Calculated properties

Compound  Space group  Case  Theory  Remark  Result
GaN (P63mc) at a doping level of 1.2×10²¹ cm⁻³ (2.78% substitution of Ga by Mg)  -  periodically repeated neutral dopants, lattice constants fixed at the undoped r2SCAN values, no SOC  TASK on r2SCAN geometries  not checked against measurements  rms hole–defect scattering matrix element of the dopant multiplied by supercell volume Ω, for q = 0.61 Å⁻¹ at 0.17 eV from the valence band maximum 28 eV Å³
surface-hydroxylated m-ZrO<sub>2</sub>(-111) (4.5 OH_br/nm²)  -  surface O atom (bonded to Zr, and to Zr of the adsorbate; accepting an H bond from O; 0.3 Å above the adsorbate-free surface's top heavy atom) beside the adsorbed product of the step O-Zr(C5H5)(NMe2)2* + H2O → O-Zr(C5H5)(NMe2)(OH)* + HNMe2 (earlier: ZrCp(NMe2)3 binds at O-H and loses NMe2 as HNMe2), surface concentration Γ = 0.75 nm⁻²  r2SCAN ΔSCF on r2SCAN+rVV10 geometries  its lab check passed, but had no case like this; the product may have lower forms  E<sub>B</sub>(O 1s) (adsorbate-free surface E<sub>vac</sub> = 0, calibrated to one experimental line) 534.31 eV; O 1s relative binding energy (substrate line set to zero) -0.35 eV; initial-state contribution to the O 1s core-level shift relative to the substrate peak -0.31 eV; final-state component of the O 1s CLS (referenced to the substrate line) -0.04 eV
bixbyite indium(III) oxide  -  substitutional Se on the O site  DD-RSH-CAM  the host's gap may be too wide  (+4/+2) level relative to the valence band maximum 1.93 eV; (+4/+2) level's depth below the conduction band minimum 1.75 eV; (+2/0) level relative to the valence band maximum 2.50 eV; (+2/0) level's depth below the conduction band minimum 1.18 eV
diffusion of the interstitial H along the Σ9 (221)[1-10] symmetric tilt grain boundary in CsCl-type NiAl  -  -  PBEsol  not checked against measurements  defect segregation energy with respect to bulk NiAl (negative = bound) -0.53 eV
a-Al<sub>2</sub>O<sub>3</sub> with an OH site density of 7.2 sites/nm²  -  MoO2Cl2 adsorbed on a full inhibitor layer of butylphosphonic acid (bound by BuPO3H2 + OH* → PC4H10O3* + H2O; 5.4 per nm²), less one molecule per cell,, lateral cell area: 1.11 nm²  ωB97M-V//r2SCAN+rVV10  not checked against measurements; includes a rearrangement of the surface; one patch of a glass that a learned potential made; the reference layer relaxed to a lower form; the slab has a lower form  E<sub>ads</sub> of the molecule (negative = bound) -1.37 eV
gas-phase dissociative ionization e⁻ + Se(NEtMe)(OH) → Se(OH) + NEtMe⁺ (rearranged) + 2 e⁻  -  -  ωB97M-V//ωB97X-D3(BJ)  not checked against measurements  thermodynamic energy threshold E<sub>thr</sub> at 0 K 7.38 eV
gas-phase dissociation ZnMe(nPr) → ZnMe + nPr  -  -  r2SCAN-D4//ωB97X-D3(BJ)  not checked against measurements  energy required to break the bond at T = 0 K 2.68 eV
amorphous InGaZnO4 (cooled at 3 K/ps)  -  nearest metal to an H on metal at an O vacancy holding two H (charge +2)  r2SCAN  such values missed their lab check; a learned potential made the glass; some sites include a lasting rearrangement of the glass  absolute ⁷¹Ga C_Q (mean of 5 sites where that metal is Ga) 14.8 MHz; min abs(C_Q) of ⁷¹Ga for 5 sites with Ga as that atom 7.5 MHz; largest magnitude of the ⁷¹Ga quadrupole coupling constant C_Q over 5 sites where the metal is Ga 24.2 MHz; 1σ spread of the ⁷¹Ga NQCC (C_Q, absolute value) across 5 Ga-occupied sites 6.0 MHz
pair of neutral Li and Ne atoms in vacuum  -  for the lowest-energy unrestricted determinant found  scalar-relativistic r2SCAN  -  N↑ − N↓ at 0.25 Å separation 1; N↑ − N↓ at 0.3 Å separation 1; N↑ − N↓ at 0.35 Å separation 1; N↑ − N↓ at 0.4 Å separation 1; N↑ − N↓ at 0.45 Å separation 1; N↑ − N↓ at 0.5 Å separation 1
amorphous InGaZnO_x (In/Ga/Zn molar ratio 1/1/2)  -  O atom (bonded to 1 Ga and 2 Zn; 3.34 Å from the defect) at an O vacancy holding two H (charge +2; as one H on metal and a hydroxyl; the missing O was bonded to 2 In and 2 Zn; nearest metals Zn at 1.8 Å, In at 2.1 Å, In at 2.4 Å, Zn at 3.0 Å and Ga at 3.4 Å)  r2SCAN  such values missed their lab check; a learned potential made the glass  NQCC C_Q for ¹⁷O 4.01 MHz; η (EFG) 0.50
reaction Ru(hfac)* + O* → Ru(CF3C(O)CC(CF3)O)* + OH* on Ru(0001)  -  hfac: hexafluoroacetylacetonate  harmonic transition-state theory on rev-vdW-DF2  this method missed its lab check on barriers; the barrier may be far too high, as the path may not begin at the reactant's lowest pose  log10 of the forward rate coefficient in s⁻¹ per surface site at 200 °C, for unit coverages of the reactants -1.3; log10 of the forward rate coefficient in s⁻¹ per surface site at 300 °C, for unit coverages of the reactants 1.3; log10 of the forward rate coefficient in s⁻¹ per surface site at 400 °C, for unit coverages of the reactants 3.1; base-10 logarithm of the per-site reverse rate constant in s⁻¹ at 300 °C and unit coverages 4.5
isolated slab with 8 metal-atom layers built from bulk P21/c HfO<sub>2</sub> in the (-101) orientation  -  35 Å² surface cell, 1 HF added to each of the top and bottom faces  HSE06 on r2SCAN+rVV10 geometries  not checked against measurements; sensitive to the arrangement of H; the k-mesh can miss a band edge  ionization energy averaged over both surfaces 8.46 eV; average electron affinity (EA) of the top and bottom surfaces 2.66 eV; theoretical band gap (counting any surface states) 5.81 eV
the reaction SiH3F* → SiH3* + F* on Mo(110)  -  -  harmonic transition-state theory on r2SCAN+rVV10//rev-vdW-DF2  the same calculation in rev-vdW-DF2 missed its lab check on barriers; it probably has a faster way to split  log10 of the forward rate constant in s⁻¹ at 200 °C -3.2; log10 of the forward rate constant in s⁻¹ at 300 °C -0.4; log10 of the forward rate constant in s⁻¹ at 400 °C 1.5; base-10 logarithm of the per-site reverse rate constant in s⁻¹ at 300 °C and unit coverages 0.4; log10 of the reaction probability per gas-surface collision at 300 °C 0.0
SiO<sub>2</sub> (amorphous, 4.1 surface OH per nm²)  -  C atom (in C4H11O3Si; bonded to 2 H, O and C; one of 2 alike) of the adsorbed product of the step O-Si(OEt)3* + H2O → O-Si(OH)(OEt)2* + EtOH (earlier: Si(OEt)4 binds at O-H and loses OEt as EtOH), surface concentration Γ = 0.69 nm⁻²  HSE06 ΔSCF on r2SCAN+rVV10 geometries  not checked against measurements; one small patch, and a learned potential made the glass; the surface is metastable, as it has a lower form; the product may have lower forms  core-level C 1s binding-energy shift (relative to C bonded to 2 H, O and C in gaseous Si(OEt)4) 0.15 eV
clean Si(001)-2×1  -  reaction Sn (second layer) + Si (top layer) → Sn (top layer) + Si (second layer) (direct exchange between the top two layers; the two bonded atoms swap places directly, with no adatom or vacancy to help), 2.36 nm² cell  transition-state theory on HSE06-D3(BJ)//r2SCAN+rVV10  not checked against measurements; a bare dimer is flat rather than buckled in some state; its electronic state is in doubt  base-10 logarithm of the barrier-crossing rate constant in s⁻¹ at 400 °C 4.7; base-10 logarithm of the barrier-crossing rate constant in s⁻¹ at 600 °C 6.7; base-10 logarithm of the barrier-crossing rate constant in s⁻¹ at 800 °C 7.9; base-10 logarithm of the barrier-crossing rate constant in s⁻¹ at 1000 °C 8.8
Os-Al compound OsAl  No. 221  anti-site disordering, degree of long-range order η = 0.00, 1 for perfect order, 0 for a random alloy  PBEsol  the lattice partly rebuilt itself on relaxing; a cell changed shape, which a film might not allow  RMS atomic displacement from lattice sites 0.46 angstrom; largest principal strain against the perfect crystal at equal volume (in any cell, uncertain by up to 2 points) 10.5 %
gas-phase reaction Sn(iPr)(NMe2)3 + HF → Sn(iPr)F(NMe2)2 + HNMe2  -  -  PBE0-D3(BJ)  not checked against measurements; the reactants first form a complex; the barrier from the reactants' complex may be much higher  enthalpy of activation at 298 K (one step, relative to separated reactants) -66.4 kJ mol⁻¹; Eyring activation entropy of one step at 298 K and 1 bar, with separated reactants as reference -154 J/(mol K)
amorphous InGaZnO_x (In/Ga/Zn molar ratio 1/3/2)  -  O atom (bonded to 2 Ga and 1 Zn; 2.67 Å from the defect) at interstitial H (charge -1; as a hydroxyl; nearest metals Zn at 2.4 Å, Zn at 2.5 Å, Zn at 2.8 Å, In at 2.9 Å and Ga at 2.9 Å)  LAK on r2SCAN geometries  such values missed their lab check; a learned potential made the glass; metals trap two of the electrons, and in HSE06 such forms are almost never as stable as charge +1  NQCC C_Q for ¹⁷O 4.86 MHz
ruthenium aluminide (RuAl)  No. 221  bound O–vacancy pair, with the vacancy on the Ru site,, O adjacent to 2 Al and 3 Ru, including the cost of creating the Ru vacancy, relative to gas-phase O<sub>2</sub> and pure ruthenium  PBEsol on rescaled r2SCAN geometries  not checked against measurements  E<sub>sol</sub> (no ZPE) 0.04 eV; solution energy E<sub>sol</sub> with r²SCAN ZPE 0.08 eV
gas-phase reaction Al(CH3)3 + Si(OCH3)(OSiH3)3 → Al(CH3O)(CH3)2 + Si(CH3)(OSiH3)3  -  second reactant: a molecular model of a methoxy group; surface modeled: silica  ωB97M-V//ωB97X-D3(BJ)  not checked against measurements  H(TS) − H(separated reactants) at 298 K on the singlet (S = 0) surface 13.1 kJ mol⁻¹
gaseous ZnEt(OSiMe3)  -  name: ethyl(trimethylsiloxo)zinc  ωB97M-V//ωB97X-D3(BJ)  not checked against measurements  vertical ionisation energy (VIE) 9.53 eV; IE_ad 8.71 eV
InAs  F-43m  Ge on In's site at the intrinsic stacking fault on (111), charge +1  r2SCAN (VASP)  -  QTAIM charge of Ge in the site adjacent to the fault plane 0.5 e; minimum Ge–As separation for the site nearest the fault plane 2.491 angstrom; off-site shift Δr(Ge) at the site closest to the fault 0.01 angstrom; Bader charge on Ge in the bulk-like region far from the fault 0.5 e; minimum Ge–As distance far from the fault plane 2.493 angstrom; off-center displacement of Ge far from the fault 0.00 angstrom
the gas-phase dissociative ionization e⁻ + GaMe(NH2) → GaMe⁺ + NH2 + 2 e⁻  -  -  CCSD(T)//ωB97X-D3(BJ)  not checked against measurements  thermodynamic energy threshold E<sub>thr</sub> at 0 K 9.99 eV
Si(100)-(2×1):H with one H on each dimer atom  -  etch step (*Ge)2(*SiH)SiF + HF(g) + H2O(g) → (*Ge)2SiF2 + *SiH2 + H2O(g) (HF breaking the Si-Si dimer bond, with H2O as the proton's relay; Ge in place of two of the site's Si neighbours), lateral cell area of 1.18 nm²  HSE06-D3(BJ)//r2SCAN+rVV10  r2SCAN+rVV10 missed its lab check on barriers  reaction barrier with respect to the adsorbed reactant 1.09 eV; transition-state energy relative to the separated reactants 0.36 eV; reverse activation barrier relative to the adsorbed products 1.94 eV